Simulation summary

| Compound | Space group | System | Method | Result |
|---|---|---|---|---|
| CuIrTe4 | P2/m | (100) face | r2SCAN+rVV10 | E_vac − E_F 5.0 eV |
| NiPdSi2 | P21/m | H_i defect | r2SCAN meta-GGA | M_tot(host cell + one H atom) − M_tot(host cell) 0.00 Bohr magnetons |